First-principles data

rVV10 gives C4H8N2OS (P2_1/c) (remark: without LO-TO splitting) a maximum zone-center phonon frequency (no LO-TO splitting) of 3393 1/cm.